{"formula": "LaAlO₃ glass", "case": "one Ar atom, at one cell's bottleneck, in a ring of 5 Al and 5 O atoms, centred 1.63 Å from the nearest atom of the undisturbed glass, closest contact Ar to O 2.51 Å", "xc": "transition-state theory on r2SCAN+rVV10", "remark": "not checked against measurements; a learned potential made the glass; bonds of the glass change; one of the path's saddles is unconfirmed, so the barrier may be too low; uncertain by an order of magnitude or more; a real film may be far more permeable", "log10 of the permeability in mol/(m s Pa) (that cell's, dilute gas, 25 °C)": -70.4, "log10 of the permeability in mol/(m s Pa) (that cell's, dilute gas, 200 °C)": -49.7, "log10 of the permeability in mol/(m s Pa) (that cell's, dilute gas, 400 °C)": -39.2}
{"formula": "amorphous CaMgSi2O6", "case": "one triplet O2 molecule, at one cell's bottleneck, centred 1.91 Å from the nearest atom of the undisturbed glass, closest contact O to Mg 2.16 Å", "xc": "transition-state theory on r2SCAN+rVV10", "remark": "not checked against measurements; a learned potential made the glass; bonds of the glass change; the search can miss sites where the gas takes an electron or reacts; what the saddle joins is unconfirmed; one of the path's saddles is unconfirmed, so the barrier may be too low; the top is approximate, as no saddle converged; uncertain by an order of magnitude or more; a real film may be far more permeable", "log10 of the permeability in mol/(m s Pa) (that cell's, dilute gas, 25 °C)": -41.6, "log10 of the permeability in mol/(m s Pa) (that cell's, dilute gas, 200 °C)": -31.9, "log10 of the permeability in mol/(m s Pa) (that cell's, dilute gas, 400 °C)": -26.9, "log10 of the permeability in mol/(m s Pa) (that cell's, dilute gas, 900 °C)": -21.8}
{"formula": "amorphous SiOₓ with x = 1.5 (modelled as Si44O66)", "case": "one NH3 molecule", "xc": "transition-state theory on rev-vdW-DF2 on r2SCAN+rVV10 geometries", "remark": "not checked against measurements; the glass is a bond-switching model; may hold only below about 10^3 Pa; for the intact gas, which may also react with the glass; uncertain by an order of magnitude or more; a real film may be far more permeable; in some cells a lower path may be missing, or the gas only turns or shifts at the saddle, or one of the path's saddles is unconfirmed, so the barrier may be too low", "log10 of the permeability in mol/(m s Pa) (dilute gas, 25 °C, median over 5 cells)": -29.5}
{"formula": "amorphous SiO2 with one OH group to six Si (modelled as Si36O75H6)", "case": "one CO2 molecule, at one cell's bottleneck, in a ring of 11 Si and 11 O atoms, centred 1.91 Å from the nearest atom of the undisturbed glass, closest contact O to H 2.18 Å", "xc": "transition-state theory on r2SCAN+rVV10", "remark": "not checked against measurements; the glass is a bond-switching model; may hold only below about 10^4 Pa; uncertain by an order of magnitude or more; a real film may be far more permeable", "log10 of the permeability in mol/(m s Pa) (that cell's, dilute gas, 25 °C)": -31.9}
{"formula": "TiSi₂O₆ glass", "case": "one He atom", "xc": "transition-state theory on r2SCAN+rVV10", "remark": "not checked against measurements; a learned potential made the glass; uncertain by an order of magnitude or more; a real film may be far more permeable", "log10 of the permeability in mol/(m s Pa) (dilute gas, 25 °C, median over 5 cells)": -17.8, "log10 of the permeability in mol/(m s Pa) (dilute gas, 200 °C, median over 5 cells)": -16.1, "log10 of the permeability in mol/(m s Pa) (dilute gas, 400 °C, median over 5 cells)": -15.1, "log10 of the permeability in mol/(m s Pa) (dilute gas, 900 °C, median over 5 cells)": -14.2}
{"formula": "GeSe₂ glass", "case": "one He atom, bottleneck geometry for a single cell: centre to nearest atom of the empty glass 2.31 Å, shortest guest–glass separation He···Se 2.67 Å", "xc": "transition-state theory on r2SCAN+rVV10", "remark": "not checked against measurements; a learned potential made the glass; uncertain by an order of magnitude or more; a real film may be far more permeable", "log10 of the permeability in mol/(m s Pa) (that cell's, dilute gas, 25 °C)": -20.4, "log10 of the permeability in mol/(m s Pa) (that cell's, dilute gas, 200 °C)": -17.7, "log10 of the permeability in mol/(m s Pa) (that cell's, dilute gas, 400 °C)": -16.3}
{"formula": "amorphous SiO2 of ordinary density, built by bond switching", "case": "one HF molecule, at one cell's bottleneck, in a ring of 7 Si and 7 O atoms, centred 2.45 Å from the nearest atom of the undisturbed glass, closest contact H to O 1.62 Å", "xc": "transition-state theory on r2SCAN+rVV10", "remark": "not checked against measurements; the glass is a bond-switching model; uncertain by an order of magnitude or more; a real film may be far more permeable", "log10 of the permeability in mol/(m s Pa) (that cell's, dilute gas, 200 °C)": -14.7, "log10 of the permeability in mol/(m s Pa) (that cell's, dilute gas, 400 °C)": -14.7, "log10 of the permeability in mol/(m s Pa) (that cell's, dilute gas, 900 °C)": -14.7}
{"formula": "Na₂Si₂O₅ glass", "case": "one triplet O2 molecule", "xc": "transition-state theory on PBE0-D3(BJ) on r2SCAN+rVV10 geometries", "remark": "not checked against measurements; a learned potential made the glass; the search can miss sites where the gas takes an electron or reacts; uncertain by an order of magnitude or more; a real film may be far more permeable; in some cells a lower path may be missing, or one of the path's saddles is unconfirmed, so the barrier may be too low", "log10 of the permeability in mol/(m s Pa) (dilute gas, 25 °C, median over 5 cells)": -42.9, "log10 of the permeability in mol/(m s Pa) (dilute gas, 200 °C, median over 5 cells)": -32.8, "log10 of the permeability in mol/(m s Pa) (dilute gas, 400 °C, median over 5 cells)": -27.6}
{"formula": "Hf₂Si₂O₅N₂ glass", "case": "one Ar atom", "xc": "transition-state theory on r2SCAN+rVV10", "remark": "not checked against measurements; a learned potential made the glass; uncertain by an order of magnitude or more; a real film may be far more permeable; in some cells what the saddle joins is unconfirmed, or the top is approximate, as no saddle converged", "log10 of the permeability in mol/(m s Pa) (dilute gas, 25 °C, median over 5 cells)": -72.0, "log10 of the permeability in mol/(m s Pa) (dilute gas, 200 °C, median over 5 cells)": -50.8, "log10 of the permeability in mol/(m s Pa) (dilute gas, 400 °C, median over 5 cells)": -40.0, "log10 of the permeability in mol/(m s Pa) (dilute gas, 900 °C, median over 5 cells)": -29.0}